Calculated properties

When solid Sr(C9H10BN6)2 (C9H10BN6 has SMILES c1cnn([BH-](n2cccn2)n2cccn2)c1) (molecular crystal, space group P21/c, 4 formula units per primitive cell) is calculated with rev-vdW-DF2, the mean distance between bonded strontium and nitrogen atoms is 2.624 Å, the shortest intermolecular N···H distance is 2.54 Å, the shortest intermolecular C···H distance is 2.67 Å and the shortest C···C contact between neighboring molecules is 3.38 Å.